Computed values

crystal; case; functional; remark; energy of molecular adsorption, with negative values meaning bound [eV]
amorphous SiO2 with 4.1 OH/nm²; "(ethylcyclopentadienyl)(pyrrolyl)ruthenium adsorbed on a full inhibitor layer of bis(dimethylamino)dimethylsilane (bound by SiMe2(NMe2)2 + H* → SiC4H12N* + C2H7N; 2.1 per nm²), lateral cell area: 1.45 nm²"; rev-vdW-DF2//r²SCAN+rVV10; "not checked against measurements; one patch of a glass that a learned potential made; the slab has a lower form"; -0.62